* hexagonal Ti$_{3}$NbAl$_{2}$C$_{2}$ (space group P$\bar{6}$m2): PBEsol (remark: doubtful: it includes the strain energy of another functional's geometry) formation energy -0.73 eV per atom
* orthorhombic CaZrPd$_{2}$Pb (space group Cmmm): PBEsol formation energy -0.60 eV per atom
* trigonal Ga$_{2}$CCl$_{2}$ (space group P$\bar{3}$m1): rVV10 formation energy -0.24 eV per atom
* Mo4Cr2CN (space group P-3m1): PW91 (remark: doubtful: it includes the strain energy of another functional's geometry) formation energy 0.14 eV per atom